{"compound": "Sc2S3", "space_group": "P-3m1", "system": "sheet, 2 layers", "method": "evGW0@r2SCAN", "theoretical bandgap [eV]": 3.79, "experimental value": "bulk Sc2S3 (Fddd): band gap 2.78 eV"}
{"compound": "monoclinic Au8Cu3", "space_group": "C2/m, no. 12", "system": "neutral gold monovacancy (VAu) (site 4 of 4), Cu-rich limit, 33-atom supercell", "method": "DFT-PBEsol", "defect formation enthalpy ΔH_f [eV]": 0.77}
{"compound": "cubic HgF2", "space_group": "Fm-3m, no. 225", "system": "(110) surface, film thickness 3.9 Å", "method": "vdW-DF", "theoretical bandgap [eV]": 1.98}
{"compound": "orthorhombic Ta2NbMoTe8", "space_group": "Imm2, no. 44", "method": "r2SCAN+rVV10", "length of lattice vector a [Å]": 3.667, "lattice constant b [Å]": 27.34, "lattice parameter c [Å]": 6.350}